{"compound": "TiAl", "space_group": "P4/mmm", "system": "unsupported nanowire of diameter 0.85 nm with its axis along [100], made, indices of the four-atom cell, 14 atoms per repeat, as Al7Ti7, 300 K, current along the wire", "method": "RPBE on rescaled r2SCAN geometries", "remark": "not checked against measurements; another spin state competes", "ballistic Landauer conductance [G₀]": 2.55, "G_ballistic/A [×10¹⁵ S/m²]": 0.342, "ballistic conductance per unit area relative to bulk": 0.403, "conductivity relative to bulk at the same constant relaxation time": 0.225, "majority-spin ballistic conductance fraction G_maj/(G_maj + G_min) [%]": 52}
{"compound": "wurtzite GaN with In on 16.7% of the cation sites", "system": "stress-free, one quasi-random Ga40In8N48 cell, uniform polarization reversal through the layered hexagonal structure", "method": "DFT-LDA", "remark": "the same calculation in r2SCAN+rVV10 missed its lab check; real films switch at far lower fields", "intrinsic coercive field from max. dE/dP along the path, forward switching [MV/cm]": 38.8, "intrinsic coercive field for backward switching, from the steepest slope of the energy path [MV/cm]": 38.7}
{"compound": "gaseous MnMe", "system": "name: methylmanganese", "method": "ωB97M-V//ωB97X-D3(BJ)", "remark": "not checked against measurements; a ground state's spin is unsure", "AIE [eV]": 6.59, "vertical first electron affinity [eV]": 0.96, "EA_adiab [eV]": 0.99}
{"compound": "free-standing Hf0.5Zr0.5O2 slab (parent phase: polar orthorhombic Pca21, orientation: (111), cation layers: 5)", "system": "polar axis c, Hf and Zr in alternate planes, with 1 NH3 taken up on each face per 45 Å² cell", "method": "one-shot HSE06 on r2SCAN+rVV10 orbitals and geometries", "remark": "this method missed its lab check; sensitive to the arrangement of H; the k-mesh can miss a band edge", "IE from the bulk valence band edge (P⁺ face) [eV]": 6.05, "IE from the bulk valence band edge (P⁻ face) [eV]": 7.59}
{"compound": "a-InGaO (In:Ga = 2:1)", "system": "In atom (with a share of the trapped electrons; neighbours O at 2.17, 2.18 and 2.19 Å; nearest metal In at 2.90 Å; 3.46 Å from the defect) at interstitial H (charge -1; as a hydroxyl; nearest metals Ga at 2.4 Å, In at 2.6 Å, In at 2.6 Å, Ga at 2.8 Å and In at 2.9 Å)", "method": "r2SCAN ΔSCF", "remark": "not checked against measurements; a learned potential made the glass; metals trap two of the electrons, and in HSE06 such forms are almost never as stable as charge +1; without the cell's charged background, about 0.2 eV higher per unit of positive charge", "core-electron binding energy shift ΔCEBE of In 3d from the In mean in the defect-free film [eV]": -0.17}
{"compound": "free-standing TiO2 in the rutile structure (P42/mnm, (001) slab, thickness = 10 cation layers)", "system": "2×2 cell, with 2 H2O taken up on each face per 84 Å² cell", "method": "r2SCAN on r2SCAN+rVV10 geometries", "remark": "not checked against measurements; these methods wrongly put other TiO2 phases below rutile", "formation energy from bulk rutile (P42/mnm) and free H2O molecules at 0 K [meV per cation]": 243.2}
{"compound": "amorphous HfO2 with 6.7 OH/nm²", "system": "reaction O-H* + Hf(NMe2)4 → O-Hf(NMe2)3* + HNMe2 (Hf(NMe2)4 = tetrakis(dimethylamido)hafnium) at a full inhibitor layer of benzenethiol (bound by PhSH + OH* → C6H5S* + H2O; 4.2 per nm²), less one molecule per cell,, 1.19 nm² cell", "method": "r2SCAN+rVV10", "remark": "not checked against measurements; a surface atom is drawn up, over an unknown barrier; one patch of a glass that a learned potential made; the separated products may be too high", "E(separated products) − E(separated reactants) [eV]": 0.19}
{"compound": "HCOOH adsorbed on Rh(211)", "method": "rev-vdW-DF2", "remark": "this method missed its lab check on binding energies", "Gibbs adsorption energy within the harmonic approximation at 200 °C and 10 Pa [eV]": 0.18, "Gibbs adsorption energy within the harmonic approximation at 300 °C and 10 Pa [eV]": 0.42, "Gibbs adsorption energy within the harmonic approximation at 400 °C and 10 Pa [eV]": 0.66}
{"compound": "amorphous InGaZnO4 (cooled at 270 K/ps)", "system": "O atom (neighbours Ga at 1.90 Å (which has 3 O), Zn at 1.98 Å (4 O), Zn at 2.02 Å (4 O), In at 2.15 Å (5 O); 2.28 Å from the defect) at an O vacancy (charge +1; the missing O was bonded to 1 In and 2 Ga; nearest metals Ga at 1.5 Å, Ga at 1.7 Å, In at 2.4 Å, In at 3.4 Å and In at 3.7 Å)", "method": "HSE06 on r2SCAN geometries", "remark": "a learned potential made the glass; this form is never the stable one in HSE06", "l = 0 component of the spin population in the atom's PAW augmentation sphere [electrons]": 0.007, "p component of the local spin magnetization in the PAW sphere [electrons]": 0.066}
{"compound": "gas-phase reaction GeH3Me → GeH2Me + H", "method": "ωB97M(2)//PBE0-D3(BJ)", "reaction enthalpy for bond cleavage at 298 K [kJ/mol]": 357.5}
{"compound": "gas-phase reaction W(O)HCl3 → WOCl2 + HCl", "method": "ωB97M-V//PBE0-D3(BJ)", "remark": "not checked against measurements; a ground state's spin is unsure", "ΔH(298 K) of reaction [kJ/mol]": 138.6, "ΔG (298 K, 1 bar) [kJ/mol]": 91, "ΔG (500 K, 1 bar) [kJ/mol]": 59, "ΔG (700 K, 1 bar) [kJ/mol]": 27}
{"compound": "a-InZnO (In:Zn = 1:1)", "system": "In atom (bonded to 6 O at 2.07 to 2.31 Å) (the lower in coupling of 2 such), defect-free, quenched sample 2", "method": "DFT (r2SCAN)", "remark": "such values missed their lab check, which had only other elements; a learned potential made the glass; the sign means little, as η is near 1", "indium-115 quadrupolar coupling C_Q [MHz]": -222, "EFG tensor asymmetry": 0.98}
{"compound": "otherwise H-terminated 4H-SiC(0001) with bilayer steps", "system": "reaction SiH3CH3(g) → SiH2CH3* + H* (dissociative adsorption; SiH2CH3 goes to the C atom and H to the Si atom) at an atom of a step's edge and a top atom bonded to it (bare C and bare Si), 2.62 nm² cell", "method": "r2SCAN+rVV10", "ΔE_ZPE of the intrinsic activation barrier (adsorbed state → TS) [eV]": 0.00, "ΔZPE of the transition state relative to the separated reactants [eV]": 0.05, "ΔZPE_ads before reaction [eV]": 0.05, "zero-point energy correction to the reaction energy from the separated reactants to the product [eV]": 0.12}
{"compound": "Si2ON2", "space_group": "Cmc21", "system": "P on N's site", "method": "DD-RSH-CAM", "remark": "a further charge may be stable", "lowest stable charge state q [e]": -2}
{"compound": "rearranged form of amorphous Ta2O5 with OH, after adsorbing 4.7 HF per nm²", "system": "removal of one surface atom as H2O(g), 1.27 nm² cell", "method": "rev-vdW-DF2//r2SCAN+rVV10", "remark": "not checked against measurements; a rebuilt layer, which a real surface needn't reach; an upper bound; one patch of a glass that a learned potential made", "energy of removal at the most favourable site found, using surface ligands where any are needed [eV]": 0.87}
{"compound": "cubic InP", "space_group": "F-43m", "system": "complex of a N dopant on a P site and the P vacancy, charge +3, Cs symmetry, local vibrational mode: the 3rd highest of 3", "method": "DFT (r2SCAN)", "harmonic wavenumber ν̃ [1/cm]": 394, "harmonic wavenumber for a supercell of 64 lattice sites with single-k-point sampling [1/cm]": 391, "ν̃_harm (¹⁴N → ¹⁵N at the defect's N) [1/cm]": 382}
{"compound": "Cu", "space_group": "Fm-3m", "system": "Os substituting for Cu at the unstable stacking fault for 1/6[11-2] slip on (111)", "method": "PBEsol on r2SCAN geometries", "remark": "not checked against measurements", "segregation energy at the site closest to the fault plane (negative = bound) [eV]": 0.028, "minimum segregation energy among sites near the fault, negative if attractive [eV]": -0.010}
{"compound": "gas-phase abstraction MoH2Cp2 + NH2 → MoHCp2 + NH3", "method": "transition-state theory with Eckart tunneling on ωB97M-V//ωB97X-D3(BJ)", "remark": "not checked against measurements; overstated, as the saddle lies below the reactants", "decadic logarithm of the reaction rate constant in cm³ per molecule per second at 100 °C in the high-pressure limit": -11.7, "decadic logarithm of the reaction rate constant in cm³ per molecule per second at 200 °C in the high-pressure limit": -11.8, "decadic logarithm of the reaction rate constant in cm³ per molecule per second at 300 °C in the high-pressure limit": -11.9, "decadic logarithm of the reaction rate constant in cm³ per molecule per second at 400 °C in the high-pressure limit": -11.9}
{"compound": "conversion of Mo(CO)6(g) + 2 SiCl4(g) + 4 H2(g) into MoSi2(s) + 6 CO(g) + 8 HCl(g)", "method": "optB88-vdW//rev-vdW-DF2", "remark": "this method missed its lab check, putting depositions too far uphill", "ΔE_el for the reaction [eV]": 10.20, "ΔG at 200 °C with each gas at 1 bar [eV]": 4.91, "ΔG at 300 °C with each gas at 1 bar [eV]": 3.87, "ΔG at 400 °C with each gas at 1 bar [eV]": 2.85}
{"compound": "hydroxylated low-cristobalite SiO2(101) with 4.9 non-geminal silanols per nm²", "system": "etch step (*O)3SiF + HF(g) → (*O)2SiF2 + *OH (HF breaking the Si-O back bond), 1.63 nm² cell", "method": "transition-state theory on HSE06-D3(BJ)//r2SCAN+rVV10", "remark": "r2SCAN+rVV10 missed its lab check on barriers", "log10 of the reaction rate per free site (s⁻¹) from the gas at 1 Torr and 25 °C": -13.8, "log10 of the reaction rate per free site (s⁻¹) from the gas at 1 Torr and 250 °C": -6.9, "log10 of the reaction rate per free site (s⁻¹) from the gas at 1 Torr and 600 °C": -3.1, "log10 of the rate coefficient in s⁻¹ for crossing the activation barrier from the adsorbed state, 25 °C": -13.7, "log10 of the rate coefficient in s⁻¹ for crossing the activation barrier from the adsorbed state, 250 °C": -2.6, "log10 of the rate coefficient in s⁻¹ for crossing the activation barrier from the adsorbed state, 600 °C": 3.3}
{"compound": "pristine Ru(0001)", "system": "H2O adsorbed on a full inhibitor layer of butylamine (bound by BuNH2 → C4H10N* + ½ H2; 2.5 per nm²), 1.57 nm² cell", "method": "r2SCAN+rVV10", "adsorption-induced change in cell dipole moment, positive with the positive end outward [e Å]": -0.01, "work-function shift on adsorption [eV]": 0.01, "zero-point energy correction to the adsorption energy [eV]": 0.05, "harmonic adsorption entropy at 250 °C and 1 bar [J/(mol K)]": -125}
{"compound": "3C-SiC (space group F-43m) with 0.926% of the C atoms replaced by Bi (4.5×10²⁰ cm⁻³)", "system": "periodic array of neutral dopants, at the undoped r2SCAN lattice, no spin-orbit coupling", "method": "LAK on r2SCAN geometries", "remark": "not checked against measurements; the Fermi level is uncertain", "Fermi energy measured from the bottom of the conduction band [eV]": 0.179}
{"compound": "gaseous ZnH(SMe)⁻", "system": "doublet, anion of: hydrido(methanethiolato)zinc", "method": "ωB97X-D3(BJ)", "zero-point energy [eV]": 1.175, "maximum harmonic vibrational wavenumber [1/cm]": 3123}
{"compound": "amorphous Ga-Zn oxide (Ga:Zn = 1:2)", "system": "Zn atom (bonded to 4 O; 3.54 Å from the defect) at interstitial H (charge +1; as a hydroxyl; nearest metals Zn at 2.3 Å, Ga at 2.4 Å, Ga at 2.8 Å, Zn at 3.0 Å and Zn at 3.1 Å)", "method": "DFT (r2SCAN)", "remark": "such values missed their lab check; a learned potential made the glass; includes a lasting rearrangement of the glass", "⁶⁷Zn quadrupolar coupling constant C_Q [MHz]": -4.9, "EFG tensor asymmetry": 0.78}
{"compound": "anatase TiO2 with 1 Mg for Ti and 1 O vacancy in 16 formula units", "system": "lowest arrangement found, stress-free, space group Pm, the ideal anatase cell's axes a ≤ b, single domain at 0 K and fixed strain", "method": "r2SCAN+rVV10 with PBEsol's Born charges and ε∞", "remark": "this method missed its lab check; the cell is polar, so this may be a frozen ferroelectric's response", "relative permittivity ε_r in the b direction from the D–E chord between ±1 MV/cm": 53.3, "induced polarisation along the b axis at 1 MV/cm, in the stiffer sense [μC cm⁻²]": 4.60, "stored energy density U under an electric field of 1 MV/cm in the less polarizable sense along b [J/cm³]": 2.26, "P(1 MV/cm) − P(0) along the softer sense of b [μC cm⁻²]": 4.66, "energy stored per unit volume in a 1 MV/cm field along the softer of the ±b directions [J/cm³]": 2.31}
{"compound": "amorphous mixed oxide of indium, gallium and zinc in the atomic proportions 4:2:3", "system": "O atom (bonded to 2 In, 1 Ga and 1 Zn at 1.96 to 2.14 Å), defect-free, quenched sample 6", "method": "LAK on r2SCAN geometries", "remark": "such values missed their lab check; a learned potential made the glass", "¹⁷O quadrupolar coupling constant C_Q [MHz]": 1.70}
{"compound": "YRu2Si2", "space_group": "I4/mmm", "system": "(110) top surface, current in that plane and perpendicular to [1-11], single crystal with fully diffuse surfaces", "method": "r2SCAN + a Boltzmann size-effect model", "remark": "not checked against measurements; its bulk resistivity comes from a calculation that missed its lab check", "ρ(295 K) of a square wire, w = h = 5 nm [micro-ohm cm]": 43.9, "ρ(295 K) of a square wire, w = h = 10 nm [micro-ohm cm]": 29.8, "ρ(295 K) of a square wire, w = h = 20 nm [micro-ohm cm]": 22.8}
{"compound": "ScRh3", "space_group": "Pm-3m", "method": "DFT (PBEsol)", "remark": "not checked against measurements", "Sharvin conductance per unit area through the (001) plane [×10¹⁵ S/m²]": 1.08, "Sharvin conductance per unit area through the (110) plane [×10¹⁵ S/m²]": 1.04, "Sharvin conductance per unit area through the (111) plane [×10¹⁵ S/m²]": 1.04, "orientation-averaged ballistic conductance per unit area [×10¹⁵ S/m²]": 1.06}
{"compound": "clean AlN(10-10) surface", "system": "recoil ejection of Al from the surface, kick along the outward normal to the Al atom, which has 3 Al-N bonds to the surface and lies 0.21 Å below the highest atom, 0.93 nm² cell at 0 K, one trajectory after a recoil of 13.92 eV", "method": "r2SCAN molecular dynamics", "E_⊥(Al) at t = 54.19 fs [eV]": 2.37, "E_⊥(Al) at t = 67.59 fs [eV]": 1.64, "E_⊥(Al) at t = 83.06 fs [eV]": 1.18}
{"compound": "the gas-phase dissociative ionization e⁻ + ZrCl3(SMe) → ZrCl3 + SMe⁺ + 2 e⁻", "method": "ωB97M-V//ωB97X-D3(BJ)", "remark": "not checked against measurements", "0 K thermochemical limit for the reaction [eV]": 12.71}
{"compound": "amorphous mixed oxide of indium, gallium and zinc in the atomic proportions 4:1:1", "system": "O atom (bonded to 3 In; 3.06 Å from the defect) at an O vacancy (charge 0; the missing O was bonded to 1 In, 1 Ga and 2 Zn; nearest metals Ga at 1.6 Å, In at 1.7 Å, Zn at 2.4 Å, Zn at 2.5 Å and Zn at 3.5 Å)", "method": "DFT (r2SCAN)", "remark": "such values missed their lab check; a learned potential made the glass", "¹⁷O quadrupolar coupling constant C_Q [MHz]": 5.50, "EFG tensor asymmetry": 0.14}
{"compound": "gas-phase reaction ZnEt2 + H2O → ZnEt(OH) + C2H6", "method": "ωB97M(2)//PBE0-D3(BJ)", "remark": "not checked against measurements; the barrier from the reactants' complex may be much higher", "ΔH‡ (298 K), one step, relative to separated reactants [kJ/mol]": 77.1}